PtZrSi (Pnma), neutral Pt on the Zr site, 24-atom supercell, referenced to the pure elements; RPBE (remark: doubtful: it includes the strain energy of another functional's geometry); formation energy: 2.45 eV